formula & system & functional & remark & Ru 3d5/2 core-level binding energy (CLBE, Fermi-level reference, aligned to one measured peak) [eV] & Ru 3d5/2 chemical shift referenced to the substrate's own Ru 3d5/2 line [eV] \\
\hline
bare Ru(0001) & surface Ru atom (bonded to H and 9 Ru; level with the adsorbate-free surface's top heavy atom) beside intact adsorbed Hf(OiPr)4, coverage 0.63 per nm² & PBEsol ΔSCF on r2SCAN+rVV10 geometries & its lab check passed, but had no case like this & 279.67 & -0.32 \\